Simulation summary

Q: What does HSE give for a W interstitial defect in m-HfO2 (charge -1, spin 1/2, about C1 symmetry, nucleus: Hf with 7 O at 2.07 to 2.24 Å, 2.88 Å from the atom with the most spin) (remark: hardly checked against measurements for such a metal; the isotropic part lacks core polarization)?
A: The principal ¹⁷⁷Hf hyperfine value (smallest in size) is -6.48 MHz, the principal ¹⁷⁷Hf hyperfine value (middle in size) is -7.02 MHz and the principal ¹⁷⁷Hf hyperfine value (largest in size) is -8.63 MHz.